DFT results

Cs3ScU2Te6 (space group C2/m) by r2SCAN+rVV10 -> effective mass of electrons 0.45 m0
AgInSnSe4 (space group Imma) by r2SCAN+rVV10 -> effective mass of electrons 0.09 m0
Ca3AlTi2Si3O14F (space group P-1) by DFT-r2SCAN -> effective mass of electrons 2.20 m0
Na7US6 (space group R3) by DFT-r2SCAN -> effective mass of electrons 9.90 m0
CsPbRhCl6 (space group P312) by r2SCAN+rVV10 -> effective mass of electrons 5.80 m0
Nd3CuGeS7 (space group P63) by DFT-r2SCAN -> effective mass of electrons 0.82 m0
ScIn(BO3)2 (space group R-3) by DFT-r2SCAN -> effective mass of electrons 0.75 m0
Na2TiV2Se6 (space group P-1) by DFT-r2SCAN -> effective mass of electrons 3.60 m0
Cs3SrAg2(SCN)7 (space group I-42m) by DFT-r2SCAN -> effective mass of electrons 2.10 m0
KTl3Be2F8 (space group P-3m1) by DFT-r2SCAN -> effective mass of electrons 0.54 m0
Rb2Te (space group P63/mmc) by r2SCAN+rVV10 -> effective mass of electrons 0.26 m0
EuRhF6 (space group P-1) by DFT-r2SCAN -> effective mass of electrons 11.00 m0